Computed values

* Mn2TiS4 (C2/m): BEEF-vdW (remark: doubtful: it includes the strain energy of another functional's geometry) formation energy per atom -0.87 eV atom⁻¹
* Sc2HfN2 (R-3m), Y substitutional on Sc (Y_{Sc}), on 1 of 14 sublattice sites: r2SCAN meta-GGA substitution energy 0.60 eV